We ran r²SCAN+rVV10 on trigonal BaGe2Te2 (#164) and found that its average volume per atom is 35.8 Å^3/atom.